Computed values

- amorphous Ga2O3, one H2O molecule: r2SCAN+rVV10 (remark: not checked against measurements; a learned potential made the glass; for the intact gas, which may also react with the glass; may be too low, as a cell with no path isn't counted; in some cells the gas reacts beyond the saddle, or one of the path's saddles is unconfirmed, so the barrier may be too low) barrier to permeation (highest point of the easiest path through the glass, relative to the free gas, median from one cell) 2.11 eV, barrier to permeation with zero-point energy (highest point of the easiest path through the glass, relative to the free gas, median from one cell) 2.24 eV
- amorphous SiO2, one Ar atom, at one cell's bottleneck, in a ring of 7 Si and 7 O atoms, centred 2.08 Å from the nearest atom of the undisturbed glass, closest contact Ar to O 2.70 Å: r2SCAN on r2SCAN+rVV10 geometries (remark: not checked against measurements; a learned potential made the glass) activation energy of permeability (peak of the lowest-barrier path across the glass, gas-phase reference) 1.21 eV, E_TS − E_min for diffusion (TS: highest point of the easiest path through the glass, min: lowest-energy site) 1.26 eV
- organosilicate glass (SiCOH) in porous form (methyl:Si = 2:3, cell formula Si27C18O45H54), one Ar atom, one amorphous cell, at the diffusion path's bottleneck, nearest atom 2.87 Å from its center in the gas-free matrix, minimum penetrant–matrix distance Ar–H 2.98 Å: PBE0-D3(BJ) on r2SCAN+rVV10 geometries (remark: not checked against measurements; the glass is a bond-switching model; the top is approximate, as no saddle converged) activation energy of permeability (peak of the lowest-barrier path across the glass, gas-phase reference) -0.11 eV, E_TS − E_min for diffusion (TS: highest point of the easiest path through the glass, min: lowest-energy site) 0.05 eV
- amorphous Si2N2O, one triplet O2 molecule, at one cell's bottleneck, centred 1.92 Å from the nearest atom of the undisturbed glass, closest contact O to Si 1.99 Å: r2SCAN on r2SCAN+rVV10 geometries (remark: not checked against measurements; a learned potential made the glass; the search can miss sites where the gas takes an electron or reacts; for the intact gas, which may also react with the glass; the gas reacts beyond the saddle; the gas is partly an ion, which semilocal DFT favours; some of the gas's spin passes to the glass) activation energy of permeability (peak of the lowest-barrier path across the glass, gas-phase reference) 2.68 eV, E_TS − E_min for diffusion (TS: highest point of the easiest path through the glass, min: lowest-energy site) 2.79 eV
- AlN glass, one H2 molecule: r2SCAN+rVV10 (remark: not checked against measurements; a learned potential made the glass; for the intact gas, which may also react with the glass; may be too low, as a cell with no path isn't counted) median permeation barrier over 4 cells (highest point on the lowest-barrier path through the glass, relative to the free gas) 4.16 eV, ZPE-corrected permeation barrier (highest point on the lowest-barrier path through the glass, relative to the free gas, median of 4 cells) 4.41 eV, median diffusion barrier over 4 cells (highest point on the lowest-barrier path through the glass, relative to the lowest-energy site) 3.77 eV, diffusion barrier including zero-point energy, from the lowest-energy site to the top of the easiest path through the glass (median over 4 cells) 3.88 eV
- TiSi2O6 glass, one H2 molecule, at the migration bottleneck of one glass model, inside a ring with 3 Ti, 3 Si and 6 O members, centred 2.16 Å from the nearest atom before gas insertion, tightest contact 2.19 Å from guest H to host O: r2SCAN+rVV10 (remark: not checked against measurements; a learned potential made the glass) activation energy of permeability (peak of the lowest-barrier path across the glass, gas-phase reference) 0.42 eV, E_TS − E_min for diffusion (TS: highest point of the easiest path through the glass, min: lowest-energy site) 0.56 eV, permeation-barrier zero-point correction ΔE_ZPE 0.12 eV
- hydrogenated amorphous SiCN with 39 atomic percent hydrogen (simulated as Si36N22C28H54), one HF molecule, one amorphous cell, at the diffusion path's bottleneck, nearest atom 1.35 Å from its center in the gas-free matrix, minimum penetrant–matrix distance H–N 1.97 Å: r2SCAN+rVV10 (remark: not checked against measurements; the glass is a bond-switching model; for the intact gas, which may also react with the glass; what the saddle joins is unconfirmed; the barrier is only a lower bound for its path; a lower path may be missing) activation energy of permeability (peak of the lowest-barrier path across the glass, gas-phase reference) 0.45 eV, E_TS − E_min for diffusion (TS: highest point of the easiest path through the glass, min: lowest-energy site) 1.31 eV, permeation-barrier zero-point correction ΔE_ZPE 0.07 eV
- non-crystalline SiC hydrogenated to 42 at.% H (cell formula Si40C44H60), one N2 molecule, one amorphous cell, at the diffusion path's bottleneck, nearest atom 1.63 Å from its center in the gas-free matrix, minimum penetrant–matrix distance N–H 2.06 Å: r2SCAN on r2SCAN+rVV10 geometries (remark: not checked against measurements; the glass is a bond-switching model; the top is approximate, as no saddle converged) activation energy of permeability (peak of the lowest-barrier path across the glass, gas-phase reference) 1.45 eV, E_TS − E_min for diffusion (TS: highest point of the easiest path through the glass, min: lowest-energy site) 1.18 eV
- Si28B6P4O75 model of BPSG with three B and two P for every 14 Si, one H2O molecule, bottleneck in one cell, ring of 7 Si + 1 B + 3 P + 11 O, center 2.12 Å from the closest atom of the pristine glass, closest contact d(H–O) = 1.80 Å: PBE0-D3(BJ) on r2SCAN+rVV10 geometries (remark: not checked against measurements; the glass is a bond-switching model) activation energy of permeability (peak of the lowest-barrier path across the glass, gas-phase reference) -0.06 eV, E_TS − E_min for diffusion (TS: highest point of the easiest path through the glass, min: lowest-energy site) 0.94 eV
- organosilicate glass (SiCOH) with CH3/Si = 1 (Si22C22O33H66 model), one NH3 molecule, single-cell bottleneck, center-to-nearest-atom distance 1.51 Å in the pristine glass, closest gas–glass approach 2.10 Å between H and H: rev-vdW-DF2 on r2SCAN+rVV10 geometries (remark: not checked against measurements; the glass is a bond-switching model; one of the path's saddles is unconfirmed, so the barrier may be too low) activation energy of permeability (peak of the lowest-barrier path across the glass, gas-phase reference) 0.06 eV, E_TS − E_min for diffusion (TS: highest point of the easiest path through the glass, min: lowest-energy site) 0.40 eV
- amorphous sp²-BN, one NH3 molecule, bottleneck site of one supercell, within a ring formed by 8 B and 8 N atoms, centred 1.71 Å from the closest atom of the undistorted network, shortest contact H···B = 1.95 Å: r2SCAN+rVV10 (remark: not checked against measurements; the glass is a bond-switching model; for the intact gas, which may also react with the glass; a lower path may be missing) activation energy of permeability (peak of the lowest-barrier path across the glass, gas-phase reference) 2.38 eV, E_TS − E_min for diffusion (TS: highest point of the easiest path through the glass, min: lowest-energy site) 5.26 eV, permeation-barrier zero-point correction ΔE_ZPE 0.16 eV
- P-doped silica glass (PSG, atomic P/Si = 1/8, Si32P4O74 supercell), one NH3 molecule, diffusion bottleneck of a single cell, in an Si7O7 ring, centered 2.44 Å from the closest atom of the guest-free glass, closest contact d(H–O) = 2.03 Å: rev-vdW-DF2 on r2SCAN+rVV10 geometries (remark: not checked against measurements; the glass is a bond-switching model) activation energy of permeability (peak of the lowest-barrier path across the glass, gas-phase reference) 0.29 eV, E_TS − E_min for diffusion (TS: highest point of the easiest path through the glass, min: lowest-energy site) 1.05 eV
- a-Si:H with 10 at.% H (H12Si108 model), one CH4 molecule: r2SCAN+rVV10 (remark: not checked against measurements; a learned potential made the glass; in some cells a lower path may be missing, or what the saddle joins is unconfirmed, or the barrier is only a lower bound for its path, or one of the path's saddles is unconfirmed, so the barrier may be too low) median permeation barrier over 5 cells (highest point on the lowest-barrier path through the glass, relative to the free gas) 4.84 eV, ZPE-corrected permeation barrier (highest point on the lowest-barrier path through the glass, relative to the free gas, median of 5 cells) 4.81 eV, median diffusion barrier over 5 cells (highest point on the lowest-barrier path through the glass, relative to the lowest-energy site) 5.16 eV, diffusion barrier including zero-point energy, from the lowest-energy site to the top of the easiest path through the glass (median over 5 cells) 5.08 eV
- Al2SiO5 glass, one N2 molecule, at the migration bottleneck of one glass model, inside a ring with 4 Al, 2 Si and 6 O members, centred 1.57 Å from the nearest atom before gas insertion, tightest contact 2.40 Å from guest N to host O: r2SCAN+rVV10 (remark: not checked against measurements; a learned potential made the glass; bonds of the glass change; a lower path may be missing) activation energy of permeability (peak of the lowest-barrier path across the glass, gas-phase reference) 3.09 eV, E_TS − E_min for diffusion (TS: highest point of the easiest path through the glass, min: lowest-energy site) 3.01 eV, permeation-barrier zero-point correction ΔE_ZPE 0.06 eV
- amorphous organosilicate dielectric (SiCOH) averaging 0.33 methyl groups per silicon atom (simulated as Si30C10O55H30), one HCl molecule, one amorphous cell, at the diffusion path's bottleneck, nearest atom 1.13 Å from its center in the gas-free matrix, minimum penetrant–matrix distance H–O 1.73 Å: r2SCAN+rVV10 (remark: not checked against measurements; the glass is a bond-switching model; the top is approximate, as no saddle converged) activation energy of permeability (peak of the lowest-barrier path across the glass, gas-phase reference) 0.40 eV, E_TS − E_min for diffusion (TS: highest point of the easiest path through the glass, min: lowest-energy site) 0.83 eV, permeation-barrier zero-point correction ΔE_ZPE 0.06 eV
- non-crystalline SiO2 with 1 mol of OH per 6 mol of Si (simulation cell Si36O75H6), one triplet O2 molecule, passing through one cell's bottleneck ring (7 Si, 7 O), centered 2.12 Å from the nearest glass atom before insertion, nearest contact O···H = 2.20 Å: r2SCAN+rVV10 (remark: not checked against measurements; the glass is a bond-switching model; the search can miss sites where the gas takes an electron or reacts) activation energy of permeability (peak of the lowest-barrier path across the glass, gas-phase reference) 0.96 eV, E_TS − E_min for diffusion (TS: highest point of the easiest path through the glass, min: lowest-energy site) 1.25 eV, permeation-barrier zero-point correction ΔE_ZPE 0.05 eV